At the r²SCAN+rVV10 with HSE06 band edges level, Ti(0001) on Sr-ended SrHfO3(101) (orthorhombic perovskite structure) shows an electron Schottky barrier of 1.27 eV.
According to r²SCAN with HSE06 band edges, a film of MoTa on amorphous HfO₂ (remark: a learned potential made the glass; doubtful) has a hole Schottky barrier of 4.09 eV.